DFT results

r2SCAN meta-GGA gives an In atom (with a share of the trapped electrons; neighbours O at 2.21, 2.22, 2.22 and 2.29 Å; nearest metal Zn at 3.04 Å; 1.96 Å from the defect) at an O vacancy (charge 0; the missing O was bonded to 3 In; nearest metals In at 2.0 Å, In at 2.1 Å, In at 2.3 Å, In at 2.9 Å and Zn at 3.2 Å) in non-crystalline In–Ga–Zn oxide with [In]:[Ga]:[Zn] = 10:1:1 (remark: not checked against measurements; a learned potential made the glass; it may ionize in a larger cell; with the core hole its sign may differ) an initial-state indium 1s core-electron binding energy minus its mean value in the film without defects of 0.70 eV and an initial-state In 1s core-level binding energy shift relative to the same atom in the defect-free structure of 0.32 eV. r2SCAN meta-GGA gives an In atom (neighbours O at 2.06, 2.09, 2.22, 2.23, 2.26 and 2.26 Å; nearest metal Ga at 3.02 Å; 2.8 Å from the defect) at interstitial H (charge +1; as a hydroxyl; nearest metals Ga at 2.5 Å, Zn at 2.7 Å, Zn at 2.7 Å, In at 2.8 Å and Zn at 2.8 Å) in a-InGaZnO4 (cooling rate 3 K/ps) (remark: not checked against measurements; a learned potential made the glass; without the cell's charged background, about 0.2 eV higher per unit of positive charge; with the core hole its sign may differ) an initial-state indium 1s core-electron binding energy minus its mean value in the film without defects of 0.01 eV and an initial-state In 1s core-level binding energy shift relative to the same atom in the defect-free structure of 0.42 eV. r2SCAN meta-GGA gives an In atom (bonded to 5 O; 3.29 Å from the defect) at interstitial H (charge +1; as a hydroxyl; nearest metals Zn at 2.5 Å, Zn at 2.7 Å, Ga at 2.8 Å, In at 2.8 Å and In at 2.9 Å) in non-crystalline In–Ga–Zn oxide with [In]:[Ga]:[Zn] = 2:2:1 (remark: not checked against measurements; a learned potential made the glass; without the cell's charged background, about 0.2 eV higher per unit of positive charge; with the core hole its sign may differ) an initial-state indium 1s core-electron binding energy minus its mean value in the film without defects of 0.22 eV and an initial-state In 1s core-level binding energy shift relative to the same atom in the defect-free structure of 0.12 eV. r2SCAN meta-GGA predicts that an In atom (bonded to 6 O; 3.12 Å from the defect) at interstitial H (charge +1; as a hydroxyl; nearest metals In at 2.8 Å, Ga at 2.9 Å, In at 2.9 Å, In at 3.1 Å and In at 3.1 Å) in amorphous oxide of In and Ga in the atomic ratio 3:1 (remark: not checked against measurements; a learned potential made the glass; includes a lasting rearrangement of the glass; without the cell's charged background, about 0.2 eV higher per unit of positive charge; with the core hole its sign may differ) has an initial-state indium 1s core-electron binding energy minus its mean value in the film without defects of -0.06 eV and an initial-state In 1s core-level binding energy shift relative to the same atom in the defect-free structure of -0.11 eV. r2SCAN meta-GGA predicts that an In atom (bonded to 6 O; 3.23 Å from the defect) at interstitial H (charge -1; as a hydroxyl; nearest metals In at 2.4 Å, In at 2.5 Å, In at 2.6 Å, In at 2.8 Å and In at 3.1 Å) in amorphous In2O3 (remark: not checked against measurements; a learned potential made the glass; the structure isn't a minimum in HSE06; metals trap two of the electrons, and in HSE06 such forms are almost never as stable as charge +1; includes a lasting rearrangement of the glass; without the cell's charged background, about 0.2 eV higher per unit of positive charge; with the core hole its sign may differ) has an initial-state indium 1s core-electron binding energy minus its mean value in the film without defects of 0.00 eV and an initial-state In 1s core-level binding energy shift relative to the same atom in the defect-free structure of 0.18 eV. r2SCAN meta-GGA gives an In atom (bonded to 5 O; 3.54 Å from the defect) at an O vacancy (charge 0; the missing O was bonded to 2 In, 1 Ga and 1 Zn; nearest metals Ga at 1.6 Å, In at 1.8 Å, Zn at 2.3 Å, In at 2.7 Å and In at 3.5 Å) in non-crystalline In–Ga–Zn oxide with [In]:[Ga]:[Zn] = 5:1:6 (remark: not checked against measurements; a learned potential made the glass; with the core hole its sign may differ) an initial-state indium 1s core-electron binding energy minus its mean value in the film without defects of 0.02 eV and an initial-state In 1s core-level binding energy shift relative to the same atom in the defect-free structure of 0.11 eV. r2SCAN meta-GGA predicts that an In atom (with a share of the trapped electrons; neighbours O at 2.10, 2.15, 2.25 and 2.30 Å; nearest metal In at 2.84 Å; 1.83 Å from the defect) at an O vacancy (charge 0; the missing O was bonded to 4 In; nearest metals In at 1.7 Å, In at 1.8 Å, In at 2.5 Å, Zn at 2.9 Å and In at 2.9 Å) in amorphous In-Zn oxide (In:Zn = 1:2) (remark: not checked against measurements; a learned potential made the glass; includes a lasting rearrangement of the glass; with the core hole its sign may differ) has an initial-state indium 1s core-electron binding energy minus its mean value in the film without defects of 0.78 eV and an initial-state In 1s core-level binding energy shift relative to the same atom in the defect-free structure of 0.35 eV. r2SCAN meta-GGA gives an In atom (bonded to 5 O; to 6 O without the defect; 2.83 Å from the defect) at interstitial H (charge -1; as a hydroxyl; nearest metals Zn at 2.7 Å, In at 2.8 Å, In at 2.8 Å, In at 2.8 Å and Zn at 2.9 Å) in non-crystalline In–Ga–Zn oxide with [In]:[Ga]:[Zn] = 5:1:3 (remark: not checked against measurements; a learned potential made the glass; it may ionize in a larger cell; metals trap two of the electrons, and in HSE06 such forms are almost never as stable as charge +1; includes a lasting rearrangement of the glass; without the cell's charged background, about 0.2 eV higher per unit of positive charge; with the core hole its sign may differ) an initial-state indium 1s core-electron binding energy minus its mean value in the film without defects of 0.18 eV and an initial-state In 1s core-level binding energy shift relative to the same atom in the defect-free structure of 0.08 eV. r2SCAN meta-GGA gives an In atom (bonded to 6 O; 2.80 Å from the defect) at interstitial H (charge -1; as a hydroxyl; nearest metals Zn at 2.4 Å, Ga at 2.5 Å, Ga at 2.6 Å, In at 2.8 Å and Ga at 2.8 Å) in non-crystalline In–Ga–Zn oxide with [In]:[Ga]:[Zn] = 2:1:2 (remark: not checked against measurements; a learned potential made the glass; the structure isn't a minimum in HSE06; it may ionize in a larger cell; metals trap two of the electrons, and in HSE06 such forms are almost never as stable as charge +1; includes a lasting rearrangement of the glass; without the cell's charged background, about 0.2 eV higher per unit of positive charge; with the core hole its sign may differ) an initial-state indium 1s core-electron binding energy minus its mean value in the film without defects of -0.20 eV and an initial-state In 1s core-level binding energy shift relative to the same atom in the defect-free structure of 0.19 eV. r2SCAN meta-GGA predicts that an In atom (bonded to 5 O; 3.74 Å from the defect) at an O vacancy holding two H (charge +2; as one H on metal and a hydroxyl; the missing O was bonded to 2 In and 1 Ga; nearest metals In at 2.1 Å, In at 2.4 Å, Ga at 2.4 Å, Ga at 3.2 Å and Zn at 3.5 Å) in non-crystalline In–Ga–Zn oxide with [In]:[Ga]:[Zn] = 3:1:2 (remark: not checked against measurements; a learned potential made the glass; without the cell's charged background, about 0.2 eV higher per unit of positive charge; with the core hole its sign may differ) has an initial-state indium 1s core-electron binding energy minus its mean value in the film without defects of 0.29 eV and an initial-state In 1s core-level binding energy shift relative to the same atom in the defect-free structure of 0.11 eV. r2SCAN meta-GGA predicts that an In atom (bonded to 6 O; 3.77 Å from the defect) at an O vacancy holding one H (charge +1; as H on metal; the missing O was bonded to 2 In and 2 Ga; nearest metals Ga at 1.8 Å, Ga at 2.0 Å, In at 2.3 Å, In at 2.4 Å and Ga at 3.4 Å) in amorphous In-Ga-Zn oxide (In:Ga:Zn = 4:1:1) (remark: not checked against measurements; a learned potential made the glass; without the cell's charged background, about 0.2 eV higher per unit of positive charge; with the core hole its sign may differ) has an initial-state indium 1s core-electron binding energy minus its mean value in the film without defects of -0.02 eV and an initial-state In 1s core-level binding energy shift relative to the same atom in the defect-free structure of 0.07 eV. r2SCAN meta-GGA predicts that an In atom (bonded to 5 O; to 6 O without the defect; 2.68 Å from the defect) at an O vacancy (charge +2; the missing O was bonded to 1 In, 2 Ga and 1 Zn; nearest metals Ga at 2.1 Å, Ga at 2.2 Å, In at 2.7 Å, Ga at 3.0 Å and Zn at 3.1 Å) in non-crystalline In–Ga–Zn oxide with [In]:[Ga]:[Zn] = 2:1:1 (remark: not checked against measurements; a learned potential made the glass; includes a lasting rearrangement of the glass; without the cell's charged background, about 0.2 eV higher per unit of positive charge; with the core hole its sign may differ) has an initial-state indium 1s core-electron binding energy minus its mean value in the film without defects of 0.26 eV and an initial-state In 1s core-level binding energy shift relative to the same atom in the defect-free structure of 0.06 eV. r2SCAN meta-GGA predicts that an In atom (bonded to 6 O; to 5 O without the defect; 2.74 Å from the defect) at an O vacancy holding two H (charge +2; as one H on metal and a hydroxyl; the missing O was bonded to 2 In, 1 Ga and 1 Zn; nearest metals Zn at 2.0 Å, Ga at 2.1 Å, In at 2.5 Å, In at 2.9 Å and Ga at 3.2 Å) in amorphous In-Ga-Zn oxide (In:Ga:Zn = 1:2:1) (remark: not checked against measurements; a learned potential made the glass; without the cell's charged background, about 0.2 eV higher per unit of positive charge; with the core hole its sign may differ) has an initial-state indium 1s core-electron binding energy minus its mean value in the film without defects of 0.65 eV and an initial-state In 1s core-level binding energy shift relative to the same atom in the defect-free structure of 0.69 eV. r2SCAN meta-GGA gives an In atom (bonded to 6 O; 2.55 Å from the defect) at interstitial H (charge +1; as a hydroxyl; nearest metals Ga at 2.3 Å, In at 2.5 Å, Ga at 2.7 Å, Ga at 2.8 Å and In at 3.1 Å) in amorphous oxide of In and Ga in the atomic ratio 1:2 (remark: not checked against measurements; a learned potential made the glass; without the cell's charged background, about 0.2 eV higher per unit of positive charge; with the core hole its sign may differ) an initial-state indium 1s core-electron binding energy minus its mean value in the film without defects of 0.02 eV and an initial-state In 1s core-level binding energy shift relative to the same atom in the defect-free structure of 0.23 eV. r2SCAN meta-GGA gives an In atom (bonded to 6 O; 2.61 Å from the defect) at interstitial H (charge -1; as a hydroxyl; nearest metals In at 2.5 Å, In at 2.6 Å, In at 2.7 Å, Zn at 2.8 Å and In at 2.8 Å) in amorphous In-Ga-Zn oxide (In:Ga:Zn = 3:1:1) (remark: not checked against measurements; a learned potential made the glass; metals trap two of the electrons, and in HSE06 such forms are almost never as stable as charge +1; includes a lasting rearrangement of the glass; without the cell's charged background, about 0.2 eV higher per unit of positive charge; with the core hole its sign may differ) an initial-state indium 1s core-electron binding energy minus its mean value in the film without defects of -0.20 eV and an initial-state In 1s core-level binding energy shift relative to the same atom in the defect-free structure of 0.22 eV. r2SCAN meta-GGA gives an In atom (with a share of the trapped electrons; neighbours O at 2.09, 2.15, 2.38 and 2.54 Å; nearest metal Zn at 2.61 Å; 3.06 Å from the defect) at interstitial H (charge -1; as a hydroxyl; nearest metals In at 2.7 Å, In at 2.7 Å, In at 2.9 Å, In at 3.1 Å and Zn at 3.1 Å) in amorphous oxide of In and Zn in the atomic ratio 1:1 (remark: not checked against measurements; a learned potential made the glass; it may ionize in a larger cell; metals trap two of the electrons, and in HSE06 such forms are almost never as stable as charge +1; includes a lasting rearrangement of the glass; without the cell's charged background, about 0.2 eV higher per unit of positive charge; with the core hole its sign may differ) an initial-state indium 1s core-electron binding energy minus its mean value in the film without defects of 0.13 eV and an initial-state In 1s core-level binding energy shift relative to the same atom in the defect-free structure of -0.18 eV.